Sc substituting for Al at a c-type threading screw dislocation (TSD) in aluminium nitride (space group P6₃mc, hexagonal) (screw dislocation, b = [0001], line parallel to b, lowest-energy core configuration found, 1 defect per 10.0 Å of dislocation length) was studied in r2SCAN, where its nearest-neighbor distance of Sc in bulk, q = 0 equals 2.04 Å, its Löwdin atomic charge on Sc in the bulk (q = 0) equals 1.18 e and its relaxation volume in the bulk, charge state 0 equals 7.1 Å³.
Sc_Ta at a ⟨100⟩-type edge dislocation in elemental tantalum (space group Im3̄m, cubic) (b = ⟨100⟩, line direction ⟨011⟩, slip plane (011), defect spacing of 9.3 Å along the line) was studied in PBEsol, where its distance between Sc and its closest neighboring atom at the core equals 2.69 Å, its Löwdin charge on Sc at the dislocation core equals 0.41 e, its distance of the lowest-energy site from the dislocation core centre equals 1.5 Å and its excess Voronoi volume of its most stable site in the clean dislocation core equals 23.6 %.